First-principles data

* KLiZnTe2 (#156): DFT-LDA electron band mass 0.11 m_e
* Sr2ScNbO6 (#12): vdW-DF-cx electron band mass 0.69 m_e
* CsNaPH (#156): rMGGAC electron band mass 0.42 m_e
* ScIn2Ga2N5 (R3m): mBEEF electron band mass 0.17 m_e
* Li2InAlS4 (#82): r²SCAN+D3(BJ) electron band mass 0.40 m_e
* KLaSe2 (P63/mmc): r²SCAN+D3(BJ)-ATM electron band mass 0.68 m_e
* KNa2TlBr2Cl2 (P2/m): DFT (r2SCAN) electron band mass 0.76 m_e
* K2RbSc3Se6 (#8): AK13 (remark: doubtful) electron band mass 1.23 m_e